Computed values

triclinic CuGdGe24Si32P5H (P1) / r²SCAN (remark: the magnetic order is undecided) / site magnetic moment (max.): 6.83 Bohr magnetons
tetragonal Cu3NiW2Ti3 (I4mm) / r²SCAN / rms Fermi velocity: 3.57 10⁵ m/s